Calculated properties

1. Ir2BiO6 (P-31m): r2SCAN meta-GGA (remark: not the ground state) calculated band-gap energy 0.0 eV